First-principles data

formula  case  theory  remark  result
otherwise hydrogen-terminated 4H-SiC(000-1) surface with steps one bilayer high  reaction Cl* + H* → HCl(g) (recombinative desorption) at two neighbouring atoms of a step's edge (Si-Cl and Si-H), cell cross-section 2.62 nm² parallel to the surface  ωB97M-V//r2SCAN+rVV10  r2SCAN+rVV10 missed its lab check on barriers; a spin crossing wasn't calculated; no saddle was found  activation barrier 4.63 eV
noncrystalline SiO2 surface with 4.1 OH per 100 Å²  etch step (*O)2SiF2 + NH3(g) → (*O)SiF2(NH2) + *OH (NH3 breaking the Si-O back bond; once the site has reacted with 1 HF), attack on the 1.59 Å bond of the Si with pre-reaction bonds to F (1.57, 1.58 Å) and O (1.59, 1.61 Å), in a cell of 1.45 nm²  r2SCAN+rVV10  this method missed its lab check on barriers; a higher saddle may lie on the way; one patch of a glass that a learned potential made; one site of one small amorphous model; other bonds change too; the saddle covers only part of the step; the surface is metastable, as it has a lower form  activation barrier relative to the adsorbed reactants 1.38 eV; TS energy relative to isolated reactants 0.57 eV; ΔE‡_rev 0.60 eV